Simulation summary

When monoclinic ordered Sr0.2Ca0.8O (space group C2/m, No. 12) is calculated with PBEsol, the static dielectric constant is 17.5.
We ran r2SCAN on Li2AlIrO4 (space group P2/m) (-2% biaxial strain in the (100) plane) and found that its static dielectric constant is 14.7.
In experiments on MgMoO4 (C2/m) at ambient pressure, the static permittivity is 7.07 (ceramic, microwave frequency). When wolframite-type magnesium molybdate (space group P2/c, No. 13) (P = 6 GPa) is calculated with r²SCAN+D3(BJ), the static dielectric constant is 13.6.
We ran PBEsol on monoclinic ordered MgSn0.5Ge0.5N2 (space group Pc, No. 7) and found that its static dielectric constant is 9.8.
We ran r2SCAN on orthorhombic ordered In0.25Al0.75P0.75As0.25 (space group Pmm2, No. 25) (+1.5% biaxial (001) strain at constant perpendicular cell length) and found that its static dielectric constant is 10.6.
We ran r²SCAN+D3(BJ) on tetragonal ordered Cs0.5Rb0.5NaS (space group P4mm, No. 99) and found that its static dielectric constant is 7.9.
When CsPb2F5 (space group I4/mmm) (+1.6% uniaxial strain along [100], other dimensions held) is calculated with r2SCAN, the static dielectric constant is 28.9.
When monoclinic ordered Mg0.75Cd0.25S0.25Se0.25Te0.5 (space group Cm, No. 8) is calculated with r2SCAN, the static dielectric constant is 7.8.
We ran r²SCAN+D4 on cubic Cd3BeSe4 (space group P-43m, No. 215) and found that its static dielectric constant is 9.6.
When triclinic ordered CaAs0.25P2.75 (space group P1, No. 1) (-2% (100) biaxial strain) is calculated with r2SCAN, the static dielectric constant is 17.1.
When ZnHfO3 (space group R-3) is calculated with r2SCAN, the static dielectric constant is 19.7.
We ran r²SCAN+D3(BJ)-ATM on ScGaO3 (space group R32) and found that its static dielectric constant is 17.1.